First-principles data

With MACE-MPA-0 (machine-learned potential), we obtain for Na₄TeO₅ [P1̄, #2] (ε_biax = +1.2% in the (001) plane) an energy relative to the unstrained cell of 1.204 meV/atom and a mean in-plane stress, positive in tension of 1.191 GPa.
Calculations on ZrTi3N4 [C2/m] (+1.5% uniaxial strain along [001]) with GFN1-xTB (tight binding) yield an energy relative to the unstrained cell of 1.945 meV/atom and a uniaxial stress, positive in tension of 4.327 GPa.
Calculations on Zr₂SnPtS₈ [C2/m, #12] (+2.4% (100) biaxial strain, out-of-plane dimension fixed) with PBE yield an energy relative to the unstrained cell of 7.607 meV/atom and a mean in-plane stress, positive in tension of 2.084 GPa.
With SevenNet-0 (machine-learned potential), we obtain for SnS [Pnma] (-2.4% biaxial strain in the (010) plane) an energy relative to the unstrained cell of 3.178 meV/atom and a mean in-plane stress, positive in tension of -0.878 GPa.